Computed values

1. CdGaAsSe (R3m): AFQMC atomization energy per atom 2.955 eV/atom